optPBE-vdW predicts that Ag2S3SeSnSr (P1, no. 1) (+1.5% [010] uniaxial strain, lateral dimensions fixed) (remark: doubtful: a control may not isolate what it is meant to, or may not be quite as described) has a strain energy Es of 0.666 meV atom⁻¹ and a uniaxial tensile stress (negative in compression) of 0.642 GPa.
PET-OMAD-S (machine-learned potential) gives InMg2O6Sb (R3, no. 146) (uniaxially strained by -1% along [0001]) a strain energy Es of 0.697 meV atom⁻¹ and a uniaxial tensile stress (negative in compression) of -1.988 GPa.
SevenNet-0 (machine-learned potential) predicts that TaPt3 (Pm-3m) (+2% biaxial strain in the (110) plane, other dimensions held) has a strain energy Es of 21.48 meV atom⁻¹ and a mean in-plane stress σ∥ (positive = tensile) of 10.30 GPa.
PET-OMat-S (machine-learned potential) predicts that As3GaIn5Sb3 (Pmm2, no. 25) (uniaxially strained by +2.4% along [100]) has a strain energy Es of 3.274 meV atom⁻¹ and a uniaxial tensile stress (negative in compression) of 1.369 GPa.